| Compound | Case | Theory | Remark | Common logarithm of the fraction of sites occupied by the intact molecule at equilibrium at 400 °C, disregarding reactions |
|---|---|---|---|---|
| amorphous HfO2 with 6.7 F per nm² | MoO2Cl2 adsorbed on a full inhibitor layer of (dimethylamino)trimethylsilane (bound by SiMe3(NMe2) + F* → C2H6N* + SiC3H9F; 2.5 per nm²), less one molecule per cell,, 1.19 nm² cell, gas at 10 Pa | transition-state theory on r²SCAN+rVV10 | not checked against measurements; one patch of a glass that a learned potential made; the slab has a lower form; with estimated vibrations | -3.9 |